Calculated properties

Task: estimate the r²SCAN result for cubic Ca3Sc2Ge3O12 (space group Ia-3d, #230).
Answer: shear elastic modulus 71 GPa and elastic modulus (E) 180 GPa

Task: estimate the r²SCAN result for orthorhombic CaNb3O6 (space group Immm, #71).
Answer: shear elastic modulus 95 GPa and elastic modulus (E) 244 GPa

Task: estimate the r²SCAN result for hexagonal Lu2(CN2)3 (space group P6/mmm, #191).
Answer: shear elastic modulus 22 GPa and elastic modulus (E) 62 GPa

Task: estimate the r2SCAN+rVV10 result for orthorhombic K2MgS2 (space group Ibam, #72).
Answer: shear elastic modulus 11.9 GPa and elastic modulus (E) 31.4 GPa

Task: estimate the r²SCAN result for tetragonal Ti4TaN4 (space group I4/m, #87).
Answer: shear elastic modulus 161 GPa and elastic modulus (E) 403 GPa

Q: What does r2SCAN+rVV10 give for tetragonal K9Hg5TlTe5 (space group P4_2/m, #84)?
A: The shear elastic modulus is 11 GPa and the elastic modulus (E) is 27 GPa.

Task: estimate the r²SCAN result for orthorhombic Ta2NbC3 (space group Cmcm, #63).
Answer: shear elastic modulus 223 GPa and elastic modulus (E) 546 GPa

Task: estimate the r²SCAN result for orthorhombic In2SiO4F2 (space group Pnma, #62).
Answer: shear elastic modulus 58 GPa and elastic modulus (E) 153 GPa